{"compound": "MgNiCuSn", "space_group": "#216", "method": "r2SCAN meta-GGA", "remark": "without LO-TO splitting", "ω_max(Γ) [1/cm]": 267}
{"compound": "OsRuAs4", "space_group": "#10", "method": "r2SCAN meta-GGA", "remark": "without LO-TO splitting", "ω_max(Γ) [1/cm]": 313}